{"formula": "isolated neutral O–Bi diatomic system", "case": "lowest electronic state found, positive if the Bi end is positive", "xc": "scalar-relativistic r²SCAN", "dipole moment at R = 0.5 Å [D]": 1.87, "dipole moment at R = 0.6 Å [D]": 2.68, "dipole moment at R = 0.7 Å [D]": -0.65, "dipole moment at R = 0.8 Å [D]": -0.89, "dipole moment at R = 0.9 Å [D]": -3.72, "dipole moment at R = 1 Å [D]": -2.51}
{"formula": "Mo single atom + V_S(top) + V_S(bottom), nearest pair, in free-standing 1T-ZrS₂ monolayer", "case": "at the transition state for passing through", "xc": "r²SCAN+rVV10", "remark": "the spin state depends on the k-mesh", "μ_Mo (Hirshfeld) [Bohr magnetons]": 1.52, "total spin magnetic moment [Bohr magnetons]": 0}
{"formula": "an adlayer of atomic N on Mo(111)", "case": "1.2 nm² cell", "xc": "rev-vdW-DF2", "remark": "the surface itself rearranges; at best metastable in rev-vdW-DF2", "work function at a coverage of 18.3 per nm² [eV]": 6.50, "mean net charge per adsorbate from Bader analysis, coverage 18.3 per nm² [e]": -1.14}
{"formula": "sublimation 1/2 Al2(mmp)2Cl4(s) → AlC5Cl2H11O2(g)", "case": "molecular crystal, space group P21/c, 2 formula units per primitive cell, hypothetical packing copied from the Ga analogue", "xc": "rev-vdW-DF2", "remark": "this method missed its lab check on differences between like compounds; this functional's sublimation energies depend on the pseudopotentials", "sublimation energy at 0 K without ZPE [kJ/mol]": 175.7, "sublimation enthalpy at 298 K, estimated as the static lattice energy magnitude minus 2RT [kJ/mol]": 170.8}
{"formula": "reaction Si(CF₃)Cl(g) + e⁻ → Si(CF₃)⁻(g) + Cl(g)", "xc": "r²SCAN-D4//ωB97X-D3(BJ)", "remark": "not checked against measurements", "Eth (thermochemical, 0 K) [eV]": 2.41}
{"formula": "SnO2 (P42/mnm) with W on 4.17% of the Sn sites (1.1×10²¹ cm⁻³)", "case": "periodic array of neutral dopants, at the undoped r2SCAN lattice, no spin-orbit coupling", "xc": "r2SCAN", "remark": "the same calculation in HSE06 missed its lab check; the band is ill-defined, so it's taken as rigid; dopant states pin the Fermi level, so the carrier count is an estimate", "Fermi level position above the VBM [eV]": 3.040, "upward shift of the absorption onset energy [eV]": 1.414}
{"formula": "(La + Ta)-doped rutile TiO₂ (16-f.u. cell, Ti sites substituted with 1 La and 1 Ta)", "case": "lowest arrangement found, stress-free, space group P1, the ideal rutile cell's axes a ≤ b", "xc": "PBEsol on r²SCAN+rVV10 geometries", "remark": "this method missed its lab check; the rutile cell is partly reconstructed; the rutile cell can't hold a distortion that may lower it", "ε∞ along a": 6.67, "ε∞ (E ∥ b)": 6.75, "optical dielectric constant along the c axis": 7.88}
{"formula": "OH-terminated amorphous HfO₂ (6.7 OH nm⁻²)", "case": "reaction Hf(NMe2)4 → HfC8H24N4(H)* (in which the surface's O-H bond parts, with what it took from the surface in brackets; Hf(NMe2)4 = tetrakis(dimethylamido)hafnium) at a full inhibitor layer of 1,3-dimethylimidazol-2-ylidene (bound by IMe + H* → C5H9N2*; 0.8 per nm²), 1.19 nm² cell", "xc": "r²SCAN+rVV10", "remark": "not checked against measurements; one patch of a glass that a learned potential made", "transition-state energy relative to the separated reactants [eV]": -1.34, "TS energy on the inhibited surface relative to that on the uninhibited surface, each at its best site [eV]": 1.11}
{"formula": "Si monovacancy near the interface between HfO₂ and Si(001)", "case": "4.6 Å into the Si from interface 1, the upper (001) face of Si against HfO2, at a site bonded to 4 Si", "xc": "HSE06", "remark": "one site in one model; the defect moves or rebonds away from this site; not converged with the cell's size; this method missed its lab check", "vertical charge transition level above the Si VBM (charge -1 → 0) [eV]": 0.44, "ΔQ between the relaxed geometries of charge states 0 and -1 [amu^½ Å]": 6.0}
{"formula": "a Si dangling bond (backed by three O) near the interface of SiO2 on Si(001) (model 2)", "case": "2.6 Å into the amorphous SiO2 from interface 1, total charge 0, reaction: Si-H + HF → Si-F + H2", "xc": "HSE06 + transition-state theory with a kT/h prefactor", "remark": "one path at one site in one model; not checked against measurements", "log10 of the ZPE-corrected forward rate constant in s⁻¹ at 125 °C": -6.4, "log10 of the ZPE-corrected forward rate constant in s⁻¹ at 400 °C": 1.7, "base-10 logarithm of the reverse rate constant (s⁻¹) including zero-point energy at 125 °C": -22.6, "base-10 logarithm of the reverse rate constant (s⁻¹) including zero-point energy at 400 °C": -7.9}
{"formula": "Al1 As1", "case": "F incorporated on the As sublattice, neutral, F relaxed off the site, like an interstitial beside a vacancy, 1e20 defects/cm³", "xc": "PBEsol (partly with r²SCAN force constants) + T-matrix and Boltzmann transport", "remark": "the same calculation in r2SCAN missed its lab check", "average phonon-defect scattering rate at 0.5 THz due to force-constant changes only [ns⁻¹]": 0.076, "average phonon-defect scattering rate at 1 THz due to force-constant changes only [ns⁻¹]": 2.0, "average phonon-defect scattering rate at 1.5 THz due to force-constant changes only [ns⁻¹]": 40, "average phonon-defect scattering rate at 2 THz due to force-constant changes only [ns⁻¹]": 95, "average phonon-defect scattering rate at 3 THz due to force-constant changes only [ns⁻¹]": 95, "average phonon-defect scattering rate at 4 THz due to force-constant changes only [ns⁻¹]": 83}
{"formula": "OH-terminated amorphous SiO₂ (4.1 OH nm⁻²)", "case": "reaction O-H* + Ru(EtCp)2 → O-Ru(EtCp)* + EtCpH (Ru(EtCp)2 = bis(ethylcyclopentadienyl)ruthenium) at a full inhibitor layer of trimethoxy(phenyl)silane (bound by SiPh(OMe)3 + H* → SiC8H11O2* + CH4O; 2.1 per nm²), 1.45 nm² cell, gas at 10 Pa", "xc": "transition-state theory on r²SCAN+rVV10", "remark": "not checked against measurements; one patch of a glass that a learned potential made; the slab has a lower form; with estimated vibrations", "log10 of the site-normalised net rate (s⁻¹) at 150 °C, parallel reactions not considered": -28.9, "log10 of the site-normalised net rate (s⁻¹) at 250 °C, parallel reactions not considered": -24.0, "log10 of the site-normalised net rate (s⁻¹) at 350 °C, parallel reactions not considered": -20.7}
{"formula": "trimethyl(pyrrolidino)silane adsorbed on Si(100)-(2×1), with one OH and one H on each dimer, and every OH on the same side of the row", "case": "coverage 0.85 per nm², intact", "xc": "r²SCAN+rVV10", "surface distortion energy [eV]": 0.26, "adsorbate deformation energy [eV]": 0.05, "interaction energy (E_int) of the distorted fragments, adsorbate and surface [eV]": -1.19, "nonlocal dispersion contribution to the adsorption energy [eV]": -0.43}
{"formula": "free-standing (101)-oriented anatase TiO₂ film (I41/amd, 4 cation layers thick)", "case": "2×1 cell, with 1 NH3 taken up on each face per 39 Å² cell", "xc": "one-shot HSE06 on r²SCAN+rVV10 orbitals and geometries", "remark": "not checked against measurements; sensitive to the arrangement of H; one-shot gaps come out too wide in this compound; the k-mesh can miss a band edge", "bulk-referenced EA on the higher-vacuum-level side of the slab [eV]": 2.43, "electron affinity (EA) based on the bulk conduction band edge, on the side where the vacuum level is lower [eV]": 2.39}
{"formula": "Ga1 P1", "case": "Zn incorporated on the Ga sublattice", "xc": "r2SCAN", "distance between Zn and its nearest neighbor P in the -1 charge state [Å]": 2.34, "zinc displacement from the lattice site in the -1 charge state [Å]": 0.01}
{"formula": "aqueous-phase acidic hydrolysis of the silicon–nitrogen bond by H₃O⁺ in silicon nitride modeled as the SiH(OH)₂-NHSiH₃ cluster", "case": "3 further explicit waters, etchant at 1 mol/L, associative path", "xc": "LC-ωPBE-D3(BJ)/SMD//B3LYP-D4", "remark": "this method missed its lab check; the change with temperature is unreliable; the vibrations don't confirm a saddle; ωB97M-V's Si-N barriers are far below those from measured etch rates", "log10(k_Eyring/s⁻¹) per bond at 80 °C with 1 mol/L etchant": 4.9, "log10(k_Eyring/s⁻¹) per bond at 160 °C with 1 mol/L etchant": 4.6}
{"formula": "the gas-phase ion-pair formation e⁻ + Ni(CO)3(NMe3) → Ni(CO)3⁻ + NMe3⁺ + e⁻", "xc": "ωB97M-V//ωB97X-D3(BJ)", "remark": "not checked against measurements", "Eth (thermochemical, 0 K) [eV]": 7.52}
{"formula": "polar orthorhombic HfO₂ (space group 29) with cation-site Mg at 3.12% and compensating O vacancies on 1.56% of the O sublattice", "case": "(001) film at -1% biaxial strain, one quasi-random Hf31MgO63 cell", "xc": "r²SCAN+rVV10", "Q_Bader(Mg), mean [e]": 1.77, "Q_Bader(Hf), mean [e]": 2.73, "Q_Bader(O), mean [e]": -1.37}
{"formula": "gas-phase reaction [Mg(iPr)2]2 → 2 Mg(iPr)2", "xc": "a collision-limit estimate on r²SCAN-D4//PBE0-D3(BJ)", "remark": "not checked against measurements", "upper bound on log10(k∞/s⁻¹) at 200 °C": 6.0, "upper bound on log10(k∞/s⁻¹) at 300 °C": 8.4, "upper bound on log10(k∞/s⁻¹) at 400 °C": 10.1}
{"formula": "zinc-blende InP", "sg": "F-43m", "case": "Si on In's site, charge +1, atom: P with 1 Si at 2.30 Å and 3 In at 2.62 to 2.63 Å, 2.3 Å from the defect", "xc": "HSE06 ΔSCF on r²SCAN geometries", "remark": "such values missed their lab check, which had only other elements; one k-point can split like atoms by about 0.3 eV", "binding-energy shift of the P 2p photoemission peak from its position in the defect-free material [eV]": 0.68}
{"formula": "bulk ZnF₂ crystal", "sg": "P42/mnm", "case": "etch reaction ZnF2(s) + 2 pyridine(g) → ZnF2(py)2(g) (py = pyridine)", "xc": "ωB97M-V//r²SCAN+rVV10", "remark": "only r2SCAN+rVV10 has a lab check's verdict", "ΔE_rxn per atom removed (overall reaction) [eV]": 0.64}
{"formula": "gas-phase reaction [V(OMe)4]2 → 2 V(OMe)4", "xc": "a collision-limit estimate on ωB97M(2)//PBE0-D3(BJ)", "remark": "not checked against measurements; a ground state's spin is unsure", "upper bound on log10(k∞/s⁻¹) at 200 °C": 8.2, "upper bound on log10(k∞/s⁻¹) at 300 °C": 10.2, "upper bound on log10(k∞/s⁻¹) at 400 °C": 11.6}
{"formula": "OH on P's site in free-standing monolayer phosphorene", "xc": "rev-vdW-DF2", "remark": "such values missed their lab check", "transition level ε(-1/0) measured from the VBM [eV]": 1.65, "transition level ε(-1/0) measured down from the CBM [eV]": -0.86, "(0/-1) transition level referenced to vacuum [eV]": -3.51}
{"formula": "cubic Y₂O₃", "case": "missing O atom, charge -1, spin 1/2, about C1 symmetry, nucleus: Y with 5 O at 2.25 to 2.37 Å, with the most spin", "xc": "DD-PBE0 on HSE06 geometries", "remark": "hardly checked against measurements for such a metal; the orbital term is left out, and may be large; the isotropic part lacks core polarization", "A_iso(⁸⁹Y) [MHz]": -27.0, "⁸⁹Y dipolar hyperfine coupling constant T (A∥ = A_iso + 2T) [MHz]": -3.88}